Simulation summary

r2SCAN+rVV10 gives rhombohedral Zn2GaZr2N5 (zinc gallium zirconium nitride) in R3m, rhombohedral a crystallographic density Dx of 6.25 g/cm³, a ΔE vs. competing phases of 10 meV/atom and a cohesion energy of 5.31 eV/atom.

r2SCAN+rVV10 gives triclinic ScSi2O4(OH)3 in P1, triclinic a crystallographic density Dx of 2.30 g/cm³ and a cohesion energy of 5.59 eV/atom.

r2SCAN meta-GGA predicts that trigonal Li3(CN2)(OCN) in P3m1, trigonal has a crystallographic density Dx of 1.67 g/cm³, a ΔE vs. competing phases of 96 meV/atom and a cohesion energy of 4.98 eV/atom.

r2SCAN meta-GGA predicts that rhombohedral CaFe2O4 (calcium ferrite) in R-3m, rhombohedral has a total magnetic moment per atom of 0.00 μ_B/atom.

DFT (PBE) predicts that orthorhombic intermetallic HfZrPd in Fmmm, orthorhombic has a formation energy of -0.47 eV/atom.

r2SCAN+rVV10 gives monoclinic intermetallic TiMn5Ga3Sn in Cm, monoclinic a total magnetic moment per atom of 1.58 μ_B/atom.

HSE06 hybrid DFT predicts that CaYCuS3 in Cmcm has a total magnetic moment per atom of 0.00 μ_B/atom.

Experimentally, TlReO4 (phase not stated) has a density of 6.89 g/cm³. r2SCAN meta-GGA predicts that tetragonal TlReO4 (thallium perrhenate) in I4_1/amd, tetragonal has a crystallographic density Dx of 6.02 g/cm³, a ΔE vs. competing phases of 32 meV/atom and a cohesion energy of 5.13 eV/atom.

rev-vdW-DF2 gives Na2TeI6 in R-3 a formation energy of -0.65 eV/atom.

r2SCAN+rVV10 gives cubic PtIn2Cl6 (platinum indium chloride) in Fm-3m, cubic a formation energy of -0.91 eV/atom.

r2SCAN+rVV10 gives Y2CuGaTe4 in R3m a mean atomic volume of 29.2 Å3/atom.

r2SCAN+U gives triclinic Na5Fe3O8 (sodium iron oxide) in P1, triclinic a mean atomic volume of 12.5 Å3/atom.

r2SCAN meta-GGA predicts that Li2NiW2O8 in P-1 has an upper limit of the electrochemical stability window vs. Li of 3.85 V, an onset voltage of reduction relative to lithium of 2.46 V, a first-step Li extraction capacity of 71 mAh/g and a first-step Li uptake capacity of 94 mAh/g.

r2SCAN meta-GGA gives triclinic NaCuMn2F8 (sodium copper manganese fluoride) in P-1, triclinic a total magnetic moment per atom of 0.67 μ_B/atom.

r2SCAN meta-GGA predicts that orthorhombic KMnFeTe3 (potassium manganese iron telluride) in Cmcm, orthorhombic has a mean atomic volume of 30.2 Å3/atom.

DFT (PBE) gives monoclinic FeHfTa2O8 (iron hafnium tantalum oxide) in P2, monoclinic a mean atomic volume of 12.0 Å3/atom.